F-43m CdSe(100) on Fd-3m ZnCr2O4(100), fit 2 | r²SCAN+rVV10 with HSE06 band edges | valence offset (film less substrate): 1.32 eV | conduction offset (film less substrate): -1.54 eV
a-Ba₀.₈Zr₀.₂O₁.₂–GaN interface | dielectric-dependent PBE0 (remark: a learned potential made the glass) | calculated insulator gap: 4.21 eV
PbClF(001) [P4/nmm] on a Cu₃TaSe₄(100) [P4̄3m] substrate | r²SCAN+rVV10 with HSE06 band edges | valence offset (film less substrate): -2.80 eV | conduction offset (film less substrate): -0.904 eV
ThNi₂(101̄0) [P6/mmm]/LaGa₂(101̄1) [P6/mmm] | r²SCAN+rVV10 | work of separation: 3.13 J/m² | shortest distance across: 2.32 Å | contact potential: 1.06 eV